First-principles data

1. In₂AlAs₃(010) slab [Imm2], 6.3-Å-thick slab: DFT-LDA EA 4.7 eV
2. Ag2CdSiS3Se [Cm], (010) surface, 11.7 Å film: r2SCAN+rVV10 EA 4.4 eV